Task: estimate the transition-state theory on r2SCAN-D4//PBE0-D3(BJ) result for the gas-phase reaction SiH3Cl → SiHCl + H2 (remark: not checked against measurements).
Answer: log10 of the HPL rate constant k∞ in s⁻¹ at 200 °C -13.1, log10 of the HPL rate constant k∞ in s⁻¹ at 300 °C -8.4 and log10 of the HPL rate constant k∞ in s⁻¹ at 400 °C -5.0

Q: What does transition-state theory on CCSD(T)//PBE0-D3(BJ) give for the gas-phase reaction Si(NMe2)3(NEt2) → SiH(NMe2)3 + EtN=CHMe (remark: not checked against measurements)?
A: The log10 of the HPL rate constant k∞ in s⁻¹ at 200 °C is -22.0, the log10 of the HPL rate constant k∞ in s⁻¹ at 300 °C is -15.9 and the log10 of the HPL rate constant k∞ in s⁻¹ at 400 °C is -11.6.

Q: What does transition-state theory on r2SCAN-D4//PBE0-D3(BJ) give for the gas-phase reaction InMe2(OMe) → InHMe2 + HCHO (remark: not checked against measurements; the saddle lies below the separated products)?
A: The log10 of the HPL rate constant k∞ in s⁻¹ at 200 °C is -0.1, the log10 of the HPL rate constant k∞ in s⁻¹ at 300 °C is 2.2 and the log10 of the HPL rate constant k∞ in s⁻¹ at 400 °C is 3.8.

Q: What does transition-state theory on ωB97M(2)//PBE0-D3(BJ) give for the gas-phase reaction SbH2(NEtMe) → SbH + HNEtMe (remark: not checked against measurements; the products need a change of spin)?
A: The log10 of the HPL rate constant k∞ in s⁻¹ at 200 °C is -5.3, the log10 of the HPL rate constant k∞ in s⁻¹ at 300 °C is -2.0 and the log10 of the HPL rate constant k∞ in s⁻¹ at 400 °C is 0.2.

Task: estimate the transition-state theory on PBE0-D3(BJ) result for the gas-phase reaction BiH2(OEt) → BiH3 + MeCHO (remark: not checked against measurements).
Answer: log10 of the HPL rate constant k∞ in s⁻¹ at 200 °C -8.0, log10 of the HPL rate constant k∞ in s⁻¹ at 300 °C -4.2 and log10 of the HPL rate constant k∞ in s⁻¹ at 400 °C -1.6

Task: estimate the transition-state theory on PBE0-D3(BJ) result for the gas-phase reaction HfCl3(NMe2) → HfHCl3 + MeN=CH2 (remark: not checked against measurements; the saddle lies below the separated products).
Answer: log10 of the HPL rate constant k∞ in s⁻¹ at 200 °C -8.5, log10 of the HPL rate constant k∞ in s⁻¹ at 300 °C -4.7 and log10 of the HPL rate constant k∞ in s⁻¹ at 400 °C -2.0

Q: What does transition-state theory on r2SCAN-D4//PBE0-D3(BJ) give for the gas-phase reaction La(NEtMe)3 → LaH(NEtMe)2 + MeN=CHMe (remark: not checked against measurements; the saddle lies below the separated products)?
A: The log10 of the HPL rate constant k∞ in s⁻¹ at 200 °C is 0.6, the log10 of the HPL rate constant k∞ in s⁻¹ at 300 °C is 4.0 and the log10 of the HPL rate constant k∞ in s⁻¹ at 400 °C is 6.0.

Task: estimate the transition-state theory on ωB97M(2)//PBE0-D3(BJ) result for the gas-phase reaction Hf(NMe2)3(NEtMe) → HfH(NMe2)3 + MeN=CHMe (remark: not checked against measurements; the saddle lies below the separated products).
Answer: log10 of the HPL rate constant k∞ in s⁻¹ at 200 °C -5.2, log10 of the HPL rate constant k∞ in s⁻¹ at 300 °C -2.0 and log10 of the HPL rate constant k∞ in s⁻¹ at 400 °C 0.3

Task: estimate the transition-state theory on ωB97M(2)//PBE0-D3(BJ) result for the gas-phase reaction Cu(NEtMe) → Cu(NHMe) + C2H4 (remark: not checked against measurements; the program warned about an electronic state).
Answer: log10 of the HPL rate constant k∞ in s⁻¹ at 200 °C -12.7, log10 of the HPL rate constant k∞ in s⁻¹ at 300 °C -8.2 and log10 of the HPL rate constant k∞ in s⁻¹ at 400 °C -5.0

Q: What does transition-state theory on ωB97M-V//PBE0-D3(BJ) give for the gas-phase reaction GaMe2(vinyl) → GaHMe2 + C2H2 (remark: not checked against measurements)?
A: The log10 of the HPL rate constant k∞ in s⁻¹ at 200 °C is -11.3, the log10 of the HPL rate constant k∞ in s⁻¹ at 300 °C is -7.0 and the log10 of the HPL rate constant k∞ in s⁻¹ at 400 °C is -3.9.

Q: What does transition-state theory on CCSD(T)//PBE0-D3(BJ) give for the gas-phase reaction BCl2(NHiPr) → BHCl2 + HN=CMe2 (remark: not checked against measurements)?
A: The log10 of the HPL rate constant k∞ in s⁻¹ at 200 °C is -12.3, the log10 of the HPL rate constant k∞ in s⁻¹ at 300 °C is -7.8 and the log10 of the HPL rate constant k∞ in s⁻¹ at 400 °C is -4.7.

Q: What does transition-state theory on ωB97M-V//PBE0-D3(BJ) give for the gas-phase reaction GaH2(OMe) → GaH + MeOH (remark: not checked against measurements)?
A: The log10 of the HPL rate constant k∞ in s⁻¹ at 200 °C is -12.3, the log10 of the HPL rate constant k∞ in s⁻¹ at 300 °C is -7.7 and the log10 of the HPL rate constant k∞ in s⁻¹ at 400 °C is -4.5.

Q: What does transition-state theory on CCSD(T)//PBE0-D3(BJ) give for the gas-phase reaction Bi(NEtMe)3 → BiH(NEtMe)2 + MeN=CHMe (remark: not checked against measurements)?
A: The log10 of the HPL rate constant k∞ in s⁻¹ at 200 °C is -8.2, the log10 of the HPL rate constant k∞ in s⁻¹ at 300 °C is -4.4 and the log10 of the HPL rate constant k∞ in s⁻¹ at 400 °C is -1.8.

Task: estimate the transition-state theory on ωB97M(2)//PBE0-D3(BJ) result for the gas-phase reaction As(OEt)3 → AsH(OEt)2 + MeCHO (remark: not checked against measurements).
Answer: log10 of the HPL rate constant k∞ in s⁻¹ at 200 °C -11.4, log10 of the HPL rate constant k∞ in s⁻¹ at 300 °C -7.1 and log10 of the HPL rate constant k∞ in s⁻¹ at 400 °C -4.1

Task: estimate the transition-state theory on CCSD(T)//PBE0-D3(BJ) result for the gas-phase reaction ZrCl3(OiPr) → ZrHCl3 + Me2CO (remark: not checked against measurements; the saddle lies below the separated products; a structure keeps a stray imaginary mode).
Answer: log10 of the HPL rate constant k∞ in s⁻¹ at 200 °C -10.7, log10 of the HPL rate constant k∞ in s⁻¹ at 300 °C -5.6 and log10 of the HPL rate constant k∞ in s⁻¹ at 400 °C -2.3

Q: What does transition-state theory on ωB97M-V//PBE0-D3(BJ) give for the gas-phase reaction SnH3(OEt) → SnH4 + MeCHO (remark: not checked against measurements)?
A: The log10 of the HPL rate constant k∞ in s⁻¹ at 200 °C is -10.7, the log10 of the HPL rate constant k∞ in s⁻¹ at 300 °C is -6.4 and the log10 of the HPL rate constant k∞ in s⁻¹ at 400 °C is -3.4.